Relaxed structures from a DFT study of one impact of a neutral 25 eV He atom on fluorinated monoclinic HfO2(-111), with 18.3 F per nm²; incident along the normal, on a line that passes 1.14 Å from F 1.0 Å above the top and 1.30 Å from Hf 0.5 Å below the top

They can include metastable forms, forms that only their symmetry keeps from distorting, and reference structures, such as a clean host or a free molecule. Many lattices were held, and may come from another functional. Learned potentials proposed many of the starting structures, and made any amorphous part.

A slab after an impact (48 F, 1 He, 36 Hf and 48 O atoms), relaxed in r2SCAN with the first 45 atoms held:
133
Lattice="11.8704 0 0 -4.9449 11.0328 0 0 0 24.8" pbc="T T F"
F 9.338 1.95 2.002
F 3.736 5.632 2
F -1.868 9.308 2
F 6.496 1.331 2.55
F 0.893 5.012 2.549
F 7.156 8.689 2.55
F 2.478 2.905 2.79
F 8.741 6.584 2.793
F 3.136 10.257 2.793
F -0.059 2.375 2.91
F 6.208 6.051 2.912
F 0.603 9.726 2.913
F 7.902 3.656 3.112
F 2.297 7.333 3.113
F -3.308 11.009 3.113
F 10.588 0.273 3.436
F 4.982 3.952 3.436
F -0.624 7.63 3.437
O 4.238 0.622 3.831
Hf 9.644 2.478 3.787
O -1.368 4.301 3.831
Hf 4.039 6.155 3.787
O 4.898 7.978 3.832
Hf -1.566 9.832 3.787
Hf 6.326 0.195 4.047
Hf 0.721 3.875 4.045
Hf 6.986 7.552 4.046
Hf 3.796 2.488 4.232
Hf -1.809 6.166 4.234
Hf 4.457 9.844 4.234
F 8.348 0.873 4.5
F 2.743 4.551 4.499
F -2.862 8.229 4.502
Hf 0.484 0.349 4.714
Hf 6.749 4.027 4.713
Hf 1.144 7.705 4.713
F 1.806 2.053 4.871
O 5.873 2.157 4.941
F 8.072 5.729 4.874
O 0.267 5.835 4.941
F 2.467 9.407 4.875
O 6.533 9.512 4.942
O -0.677 2.062 5.205
O 5.588 5.74 5.205
O -0.017 9.419 5.206
O 8.494 3.22 5.49
O 2.893 6.904 5.46
O -2.715 10.59 5.462
He 9.465 1.245 5.946
O 3.809 2.903 6.175
O -1.792 6.587 6.186
O 4.451 10.197 6.202
O 6.619 0.191 6.487
O 1.004 3.892 6.507
O 7.269 7.56 6.502
O 0.192 0.255 6.831
O 6.473 3.933 6.829
O 0.882 7.605 6.831
Hf 5.524 1.968 7.084
Hf -0.116 5.664 7.127
Hf 6.165 9.316 7.1
O 4.221 0.42 7.281
O -1.397 4.093 7.278
Hf 5.978 5.984 7.315
O 4.87 7.758 7.29
Hf 0.371 9.669 7.304
Hf -0.28 2.323 7.374
O 4.018 5.351 7.537
Hf 2.936 7.143 7.516
O -1.581 9.046 7.512
Hf -2.68 10.839 7.523
Hf 8.538 3.478 7.573
Hf 2.745 3.782 7.72
Hf -2.835 7.485 7.749
Hf 8.36 0.123 7.768
O 9.69 1.708 7.863
O 1.752 1.85 8.025
O 8.037 5.527 8.006
O 2.433 9.206 8.024
O 7.247 1.896 8.319
O 1.635 5.58 8.392
O -3.961 9.274 8.37
O 4.464 2.846 8.639
O -1.146 6.552 8.692
O 5.072 10.16 8.664
O -0.168 2.719 9.426
O 5.998 6.254 9.366
O 0.386 9.861 9.368
O 2.659 0.067 9.603
O 3.263 7.354 9.649
O 8.896 3.74 9.672
F 0.119 0.13 9.898
O 2.437 3.603 9.876
O -3.247 7.321 9.879
O 3.023 10.985 9.902
F 6.463 3.734 9.976
Hf 7.743 5.47 10.102
Hf 2.129 9.112 10.11
Hf 1.499 1.761 10.178
F 0.82 7.378 10.235
F 5.556 1.203 10.376
F 6.152 8.586 10.382
Hf 4.494 3.278 10.572
F -0.086 5.052 10.584
Hf 5.083 10.659 10.592
Hf 2.049 5.579 10.651
Hf -1.229 7.015 10.717
Hf -3.695 9.337 10.715
Hf 7.575 1.931 10.829
O 9.66 1.514 10.972
O 4.095 5.152 10.97
O -1.647 8.933 10.951
Hf -1.388 3.362 11.127
Hf 4.867 7.013 11.133
Hf -0.747 10.704 11.079
F 3.323 1.828 11.421
F -2.422 5.495 11.425
F 3.911 9.165 11.407
F 6.623 5.865 11.731
F 1.044 9.638 11.722
F 0.346 2.167 11.769
F -3.026 10.94 11.82
F 5.809 2.861 12.029
F 8.359 3.374 12.003
F 2.759 7.007 11.967
F 6.413 10.284 12.009
F 1.782 4.546 12.225
F 8.052 8.215 12.236
F 7.462 0.809 12.346
F -0.353 6.908 12.411
F 4.331 0.02 12.928
F -1.113 3.811 12.937
F 5.178 7.503 12.926
